DFT results

We ran r2SCAN+rVV10 on a neutral Pt-on-Ni antisite (site 1 of 3) in PtNi3O6 (R3) (40-atom cell, from the pure elements) (remark: doubtful: it includes the strain energy of another functional's geometry) and found that its formation energy is 1.47 eV.
We ran r2SCAN meta-GGA on a neutral Ca-site vacancy (V_Ca) in tetragonal Ca2Pd3AgSb4 (P-4m2) (30-atom supercell, referenced to the pure elements) and found that its formation energy is 3.36 eV.
When neutral Ar in an interstitial position (Ar_i) in orthorhombic Mg14AlSn (Amm2) (32-atom supercell, referenced to the pure elements) is calculated with DFT (PBEsol), the formation energy is 4.27 eV.
We ran SCAN+rVV10 on a neutral Al-site vacancy (V_Al) (site 2 of 2) in monoclinic InGaAlAs3 (C2) (36-atom supercell, referenced to the pure elements) (remark: doubtful: it includes the strain energy of another functional's geometry) and found that its formation energy is 4.01 eV.
We ran DFT (PBEsol) on a neutral O-site vacancy (V_O) (site 7 of 7) in monoclinic MgZn6O7 (Cm) (28-atom supercell, referenced to the pure elements) and found that its formation energy is 4.71 eV.
We ran HSE06 hybrid DFT on a neutral Bi interstitial (Bi_i) in tetragonal CaLa2Bi9 (P4/mmm) (24-atom supercell, referenced to the pure elements) (remark: doubtful: it includes the strain energy of another functional's geometry) and found that its formation energy is 1.34 eV.
We ran HSE06 hybrid DFT on a neutral Cs vacancy in CsBiNb2O7 (Pmc21) (44-atom cell, from the pure elements) and found that its formation energy is 5.21 eV.
We ran MACE-MPA-0 (machine-learned potential) on a neutral N-site vacancy (V_N) in cubic Mn3AuN (Pm-3m) (35-atom supercell, referenced to the pure elements) (remark: not the ground state) and found that its formation energy is 1.82 eV.
When a neutral Al-site vacancy (V_Al) (site 4 of 4) in monoclinic Sc2GaAl5N8 (Cm) (64-atom supercell, referenced to the pure elements) is calculated with HSE06 hybrid DFT, the formation energy is 9.25 eV.
We ran MACE-MPA-0 (machine-learned potential) on a neutral Pt-site vacancy (V_Pt) (site 2 of 2) in monoclinic Pt2Cu3Al4 (P2/m) (36-atom supercell, referenced to the pure elements) and found that its formation energy is 2.32 eV.
We ran optB86b-vdW on a neutral N interstitial in RhBi4 (C2/m) (30-atom cell, Rh-rich) (remark: doubtful: it includes the strain energy of another functional's geometry) and found that its formation energy is 1.86 eV.
We ran HSE06 hybrid DFT on a neutral O-site vacancy (v_O) (site 1 of 2) in tetragonal Ti2VO6 (P4_2/mnm) (36-atom supercell, referenced to the pure elements) (remark: doubtful: it includes the strain energy of another functional's geometry) and found that its formation energy is 3.09 eV.
When a neutral Si vacancy in Sc3Cu4Si2 (P-62m) (27-atom cell, from the pure elements) is calculated with BEEF-vdW (remark: doubtful: it includes the strain energy of another functional's geometry), the formation energy is 2.23 eV.
When a neutral Au-site vacancy (V_Au) (5-fold site) in triclinic Ca3Au4Zn7 (P-1) (28-atom supercell, referenced to the pure elements) is calculated with DFT (PBEsol), the formation energy is 1.88 eV.
When a neutral Hf-site vacancy (V_Hf) in cubic MnHfF6 (Fm-3m) (32-atom supercell, referenced to the pure elements) is calculated with r2SCAN+rVV10 (remark: doubtful: it includes the strain energy of another functional's geometry), the formation energy is 14.13 eV.
We ran PET-MAD-S 1.6 (machine-learned potential) on neutral Sn on the Ti site (Sn_Ti) in orthorhombic TiNbZnSn (Pmmm) (32-atom supercell, referenced to the pure elements) and found that its formation energy is 1.84 eV.